DFT results

According to transition-state theory on optB88-vdW//r²SCAN+rVV10 (no better than guessing on published processes), the initial uptake of MoCl5 after the inhibitor acetylacetone (enol) (100 Pa; a full layer wherever it stays) on bare TiN(100) versus amorphous SiO2 with 4.1 OH per nm² (precursor at 10 Pa) (remark: r2SCAN+rVV10 missed its lab check on sticking probabilities; first steps on ideal surfaces, not a film's selectivity; one patch of a glass that a learned potential made; the limits are for a further step that takes 1 s or no time; the slab has a lower form; this approach missed its lab check on selectivity; uptake on SiO2 may be too low; uptake on TiN(100) may be too high) has a lower limit of log10 of the uptake rate on TiN(100) over that on SiO2 (400 °C) of -6.0, a lower limit of log10 of the uptake rate on TiN(100) over that on SiO2 (550 °C) of -7.7, a upper limit of log10 of the uptake rate on TiN(100) over that on SiO2 (400 °C) of 0.4 and a upper limit of log10 of the uptake rate on TiN(100) over that on SiO2 (550 °C) of -1.2.